First-principles data

DFT (r2SCAN) predicts that an As substitutional on O in ferroelectric orthorhombic hafnium(IV) oxide (on the 4a site with 3 Hf + 1 O neighbours at a mean 2.21 Å) has a number of unpaired electrons (q = +5) of 0.0, a number of unpaired electrons (q = +3) of 0.0, a number of unpaired electrons (q = +1) of 0.0, a number of unpaired electrons (q = 0) of 1, a number of unpaired electrons (q = -1) of 0.0 and a local magnetic moment on the As atom in charge state 0, within its PAW sphere of 0.36 Bohr magnetons. transition-state theory on r²SCAN+rVV10 predicts that the reaction MoCl5 → MoCl4* + Cl* at a full inhibitor layer of thiophene (bound by thiophene → C4H3S* + ½ H2; 3.9 per nm²), less one molecule per cell, on bare TiN(100) surface (1.78 nm² cell, gas at 10 Pa) (remark: not checked against measurements; its electronic state is in doubt; with estimated vibrations) has a log₁₀ of the forward reaction rate per surface site (s⁻¹) at 400 °C, back reaction ignored of 4.1. PBEsol ΔSCF on r²SCAN geometries predicts that a Si antisite on the C site neighboring the H interstitial in 4H-carborundum (4H polytype, charge -1, on the C site with 4 Si at 1.89 Å, atom: Si with 4 Si at 2.15 to 2.19 Å, part of the defect) (remark: such values missed their lab check; the frozen core may make Si's shifts 10 to 20% too large) has a ΔEB(Si 2p) relative to the perfect-crystal Si site average of -3.43 eV. PBE0-D3(BJ) predicts that gaseous Hf(MeCp)Br3 has a shortest Hf-C bond length (center to ligand) of 2.458 Å, an upper end of the range of central Hf to ligand C distances of 2.480 Å, a Hf-Br bond distance, center to ligand of 2.493 Å, an IAO net atomic charge on the central hafnium atom of 1.10 e and a Q_Bader of the central Hf of 2.24 e. r²SCAN+rVV10 predicts that the reaction Si-C + H2O → Si-OH + H-C of one molecule with one Si-C bond in Si32C16O48H32 model of organosilicate glass (SiCOH) in which one bridge in four is CH2 (at one 1.86 Å bond picked as typical, with the attacked Si bonded to 3 O and 1 C, and the leaving C to 2 H and 2 Si at angles of 106°, 109° and 117° to the bond) (remark: barely checked against measurements; the glass is a bond-switching model; probably about 0.2 eV too low, to judge by coupled cluster on molecules) has an E(TS) − E(free molecule) − E(empty glass) of 1.87 eV and an energy barrier relative to the most stable pre-reaction complex at the bond of 2.32 eV. LDA + Landauer transport predicts that Ni at the Σ11 (113)[1-10] STGB of Rh (fcc) (substituting for Rh, 2.78 solute atoms per nm²) (remark: the same calculation in r2SCAN missed its lab check on pure metals' clean boundaries; what a magnetic solute adds depends strongly on the functional; the functionals differ on the solute's moment; may not be converged; its magnetic state is unsure) has an additional specific resistance due to the solute of 0.035 fΩ m², an AR of 0.236 fΩ m², a mean electron reflection probability of 35.7 % and a G/A (Landauer) of 1.511 ×10¹⁵ S/m². r²SCAN+rVV10 predicts that the reaction H2O(g) → OH* + H* (dissociative adsorption) at neighbouring atoms of two dimers in one row (bare Ge and bare Ge) on clean Si(001)-(2×1) surface (2.36 nm² cell) (remark: this method missed its lab check on barriers; a state with two lone dangling bonds may have a lower, spin-polarized form; the adsorbed state is at another site) has an activation energy from the adsorbed state of 1.06 eV. PW6B95-D3(BJ)//ωB97X-D3(BJ) gives the reactant complex of the gas-phase protolysis MoH2Cp2 + HCl → MoH2CpCl + CpH (singlet) (remark: not checked against measurements) a H_rel (298 K, separated reactants as zero) of -32.6 kJ mol⁻¹.